CCSD(T)//ωB97X-D3(BJ) run on gas-phase dissociative ionization e⁻ + InMe(O2CH) → In(O2CH) + CH3⁺ + 2 e⁻ (remark: not checked against measurements) finished: thermochemical onset at 0 K = 10.48 eV
r2SCAN-D4//ωB97X-D3(BJ) run on gas-phase dissociative electron attachment e⁻ + BMe2F → BMeF + CH3⁻ (remark: not checked against measurements) finished: thermochemical onset at 0 K = 4.32 eV
r2SCAN-D4//ωB97X-D3(BJ) run on gas-phase dissociative ionization e⁻ + SiCl2(OMe2) → SiCl(OMe2) + Cl⁺ + 2 e⁻ (remark: not checked against measurements) finished: thermochemical onset at 0 K = 17.40 eV
PBE0-D3(BJ)//ωB97X-D3(BJ) run on dissociative electron attachment to gas-phase AlF3 yielding AlF2⁻ + F (remark: not checked against measurements) finished: thermochemical onset at 0 K = 4.46 eV
B2GP-PLYP-D3(BJ)//ωB97X-D3(BJ) run on gas-phase dissociative ionization e⁻ + Al(CH2SiMe3)Cl2 → Al(CH2SiMe3)Cl⁺ (rearranged) + Cl + 2 e⁻ (remark: not checked against measurements) finished: thermochemical onset at 0 K = 11.33 eV
B2GP-PLYP-D3(BJ)//ωB97X-D3(BJ) run on gas-phase EI fragmentation SiI2 + e⁻ → [SiI]⁺ + I + 2e⁻ (remark: not checked against measurements) finished: thermochemical onset at 0 K = 9.99 eV
PBE0-D3(BJ)//ωB97X-D3(BJ) run on process e⁻ + SnCl3(NCO) → SnCl3⁻ + NCO (DEA, gas phase) (remark: not checked against measurements) finished: thermochemical onset at 0 K = -0.59 eV
B2GP-PLYP-D3(BJ)//ωB97X-D3(BJ) run on the gas-phase dissociative ionization e⁻ + WO2Me → W(O)Me + O⁺ + 2 e⁻ (remark: not checked against measurements) finished: thermochemical onset at 0 K = 21.30 eV
CCSD(T)//ωB97X-D3(BJ) run on gas-phase OH⁺ formation via e⁻ + SnH2(OH) → SnH2 + OH⁺ + 2e⁻ (remark: not checked against measurements) finished: thermochemical onset at 0 K = 15.65 eV
ωB97M-V//ωB97X-D3(BJ) run on the gas-phase dissociative electron attachment e⁻ + Cu(NHMe) → Cu + NHMe⁻ (remark: not checked against measurements) finished: thermochemical onset at 0 K = 1.77 eV
r2SCAN-D4//ωB97X-D3(BJ) run on gas-phase dissociative ionization e⁻ + GeEt3Cl → GeEt2Cl + C2H5⁺ + 2 e⁻ (remark: not checked against measurements) finished: thermochemical onset at 0 K = 11.22 eV
B2GP-PLYP-D3(BJ)//ωB97X-D3(BJ) run on the gas-phase dissociative ionization e⁻ + AlPhCl → AlCl + Ph⁺ + 2 e⁻ (remark: not checked against measurements) finished: thermochemical onset at 0 K = 10.15 eV
B2GP-PLYP-D3(BJ)//ωB97X-D3(BJ) run on gas-phase dissociative electron attachment e⁻ + ZrCl3(OtBu) → ZrCl2(OtBu) + Cl⁻ (remark: not checked against measurements) finished: thermochemical onset at 0 K = 1.56 eV
ωB97M-V//ωB97X-D3(BJ) run on process e⁻ + Fe(CO)5 → Fe(CO)4⁻ + CO (DEA, gas phase) (remark: not checked against measurements; the double hybrid and the other functionals disagree) finished: thermochemical onset at 0 K = -0.59 eV
PBE0-D3(BJ)//ωB97X-D3(BJ) run on dissociative electron attachment to gas-phase RuH(PF3)2 yielding Ru(PF3)2⁻ + H (remark: not checked against measurements) finished: thermochemical onset at 0 K = 0.80 eV
r2SCAN-D4//ωB97X-D3(BJ) run on dissociation of an isolated CFCl2Br molecule into CFCl2 and Br⁻ upon capture of a free electron (remark: not checked against measurements) finished: thermochemical onset at 0 K = -0.94 eV